First-principles data

- bare Cu(111), surface Cu atom (bonded to H and 9 Cu, and to Si of the adsorbate; level with the adsorbate-free surface's top heavy atom; one of 3 alike) beside intact adsorbed Si3H8, coverage 1.14 per nm²: r²SCAN ΔSCF on r²SCAN+rVV10 geometries (remark: its lab check passed, but had no case like this; partly dissociated, with a bond stretched by over 18%) Cu 2p3/2 core-level binding energy (CLBE, Fermi-level reference, aligned to one measured peak) 933.24 eV, Cu 2p3/2 CLS relative to the substrate component 0.43 eV, initial-state contribution to the Cu 2p3/2 core-level shift relative to the substrate peak 0.61 eV, Cu 2p3/2 core-level shift from the substrate line (final-state part only) -0.18 eV